Simulation summary

Calculations on hexagonal Au5In intermetallic (space group #182) with r²SCAN yield a shear modulus of 17 GPa and a modulus of elasticity in tension of 48 GPa. Calculations on orthorhombic C1 Se1 Ti1 V1 (space group #62) with GGA-PBE yield a shear modulus of 108 GPa and a modulus of elasticity in tension of 266 GPa.